Calculated properties

Q: What does DFT-r2SCAN give for a neutral vacant aluminum site (site 4 of 5) in trigonal GaAl5P2As4 [#156] (48-site supercell) (remark: doubtful: the moment doesn't fit the electron count, so bands are partly filled on this k-mesh)?
A: The net spin moment of the cell is 1.222 μB and the largest spin moment on one atom is 0.308 μB.

Task: estimate the DFT-PBEsol result for a sodium-on-strontium substitution in tetragonal SrHfO3 (sublattice concentration 1/6) (remark: doubtful: the moment doesn't fit the electron count, so bands are partly filled on this k-mesh).
Answer: net spin moment of the cell 0.717 μB and largest spin moment on one atom 0.062 μB

Task: estimate the r2SCAN+rVV10 result for a neutral Cu interstitial in In2MnZr2S6 [C2/m] (33-atom cell) (remark: not the ground state).
Answer: net spin moment of the cell 14.05 μB and largest spin moment on one atom 4.406 μB

Task: estimate the HSEsol result for an iron-on-aluminum substitution in tetragonal CuAl2O4 [#141] (sublattice concentration 1/8).
Answer: net spin moment of the cell 5 μB and largest spin moment on one atom 0.988 μB

Q: What does r2SCAN+D3(BJ)-ATM give for a tantalum-on-copper substitution in 3R-CuAlO2 (with 11.1% tantalum)?
A: The net spin moment of the cell is 2 μB and the largest spin moment on one atom is 0.578 μB.

Q: What does DFT-r2SCAN give for the neutral arsenic self-interstitial in trigonal In5GaP4As2 [#156] (36-site supercell) (remark: doubtful)?
A: The net spin moment of the cell is 0.333 μB and the largest spin moment on one atom is 0.057 μB.

Task: estimate the AM05 result for a neutral vacant indium site (site 1 of 2) in trigonal In2Ga5AlP8 [#156] (48-site supercell) (remark: doubtful: the moment doesn't fit the electron count, so bands are partly filled on this k-mesh).
Answer: net spin moment of the cell 0.554 μB and largest spin moment on one atom 0.083 μB

Q: What does DFT-r2SCAN give for a niobium-on-copper substitution in chalcopyrite CuAlSe2 (sublattice concentration 1/10)?
A: The net spin moment of the cell is 4 μB and the largest spin moment on one atom is 2.226 μB.

Task: estimate the WC result for a phosphorus-on-oxygen substitution (next to 1 Ti) in monoclinic K2Ti2O5 [#12] (sublattice concentration 1/20).
Answer: net spin moment of the cell 1 μB and largest spin moment on one atom 0.709 μB

Q: What does AM05+U give for a neutral vacant cadmium site in tetragonal CdFe2O4 [#141] (28-site supercell)?
A: The net spin moment of the cell is 0.004 μB and the largest spin moment on one atom is 4.276 μB.

Task: estimate the DFT (LDA) result for a phosphorus-on-sulfur substitution in cinnabar (HgS) (sublattice concentration 1/12) (remark: doubtful: the moment doesn't fit the electron count, so bands are partly filled on this k-mesh).
Answer: net spin moment of the cell 0.777 μB and largest spin moment on one atom 0.380 μB

Q: What does DFT-r2SCAN give for a niobium-on-tellurium substitution in a sheet of ZrTeS4 (sublattice concentration 1/6)?
A: The net spin moment of the cell is 1 μB and the largest spin moment on one atom is 0.583 μB.